## Sc4In3N7 (I4/mmm), I4/mmm order with 57% unlike pairs
TPSS results
remark: doubtful: it includes the strain energy of another functional's geometry
E − E(I4mm ordering): 18.23 meV/atom

## BrF$_{2}$I$_{3}$Rb$_{2}$ (Pmm2, #25)
PET-MAD-S 1.6+D3(BJ) (machine-learned potential) results
E − E(I4mm ordering): -9.208 meV/atom

## Hf3ScGe4Sb4 (Amm2)
SOGGA results
remark: doubtful: it includes the strain energy of another functional's geometry
E − E(I4mm ordering): 1.662 meV/atom

## ordered CsCaAs$_{0.25}$P$_{0.25}$Sb$_{0.5}$ (C2, #5)
HSE06 results
remark: doubtful: it includes the strain energy of another functional's geometry
E − E(I4mm ordering): -9.560 meV/atom

## ordered KCaAs$_{0.25}$P$_{0.75}$ (Pmm2, #25)
PBEsol results
E − E(I4mm ordering): 0.067 meV/atom

## AsCo$_{2}$MgP (Fmm2, #42), Fmm2-ordered
r2SCAN results
remark: doubtful: the cells may be in different spin or electronic states, so their differences needn't come from the stated change
E − E(I4mm ordering): -27.80 meV/atom

## Pt-Ni-Ag-Ru compound Pt$_{2}$Ni$_{2}$AgRu$_{3}$ (Amm2, #38)
PET-OMat-S (machine-learned potential) results
E − E(I4mm ordering): -56.20 meV/atom

## CoNi$_{4}$PdPt$_{2}$Si$_{4}$ (Pmm2, #25)
r2SCAN+SOC results
remark: doubtful: it includes the strain energy of another functional's geometry
E − E(I4mm ordering): -8.595 meV/atom

## Y-Sc-Zr-Cu compound YScZr$_{6}$Cu$_{4}$ (Pmm2, #25)
HSE06 results
remark: doubtful: it includes the strain energy of another functional's geometry
E − E(I4mm ordering): 1.072 meV/atom

## Ta-Ag-Au compound Ta$_{3}$AgAu (Fmm2, #42), Fmm2-ordered
HSE06 results
remark: doubtful: it includes the strain energy of another functional's geometry
E − E(I4mm ordering): -3.493 meV/atom

## BrLaO$_{2}$Sn (Fmm2, #42)
PBEsol results
E − E(I4mm ordering): -4.499 meV/atom
m$_{h}$* (harmonic average over directions): 0.903 m₀

## Nb-Mo-Al compound Nb$_{3}$MoAl$_{4}$ (Amm2, #38)
SevenNet-0 (machine-learned potential) results
E − E(I4mm ordering): 2.332 meV/atom